Within DFT (r2SCAN), Mo substituting for Si at the coincidence interface of tetragonal MoSi2(110) with Si-terminated 3C-SiC(111) (one antisite atom per 0.71 nm², 4:9 coincidence of surface cells, 0.1° rotation, SiC strained by -2% and -2.3%) (remark: not checked against measurements; an idealized interface, with no sites tried inside the SiC; includes a transfer of charge that parted faces wouldn't have) is found to have a free-surface segregation energy from a substitutional site in bulk MoSi2 (negative if bound) (antisite atom on the SiC fracture surface) of -1.36 eV.
S substituting for Si at the coincidence interface of tetragonal MoSi2(110) with Ti(0001) (one solute per 0.71 nm² of interface, lattice-matched at 4:9 surface cells with a 0.1° twist, mismatch strain of 2.8% and 2.5% taken up by Ti) was studied in DFT (r2SCAN) (remark: not checked against measurements; an idealized interface, with no sites tried inside the Ti; a lower structure may exist; a lower, rearranged form isn't counted; the conductor would break within itself first), where its free surface segregation energy, bulk MoSi2 substitutional site → MoSi2 fracture surface (negative when surface-bound) equals -2.62 eV.